TaVSi4 (C222, No. 21) by PBE -> N(E) within ~0.4 eV of EF 0.378 states/eV per atom
TiW2NbO8 (Pmmm, No. 47) by PBE -> N(E) within ~0.4 eV of EF 0.496 states/eV per atom, VRH shear modulus G 107.0 GPa, modulus of elasticity (Hill average) 280.9 GPa, Poisson's ratio (Hill) 0.312, speed of sound (longitudinal, polycrystalline) 7.123 km s⁻¹, polycrystalline transverse sound velocity 3.721 km s⁻¹